We ran DFT (r2SCAN) on Na2GeO3 (space group Cmc21) and found that its enthalpy of formation is -1.95 eV per atom.
We ran DFT (r2SCAN) on ordered Sn0.5Si0.5O2 (space group P2/c) and found that its enthalpy of formation is -2.30 eV per atom.
We ran r2SCAN+rVV10 on ordered CrSeBr0.5Cl0.5 (space group Pmm2) and found that its enthalpy of formation is -1.05 eV per atom.
When ordered Zr0.75Ti0.25O2 (space group P1) is calculated with DFT (r2SCAN), the enthalpy of formation is -3.62 eV per atom.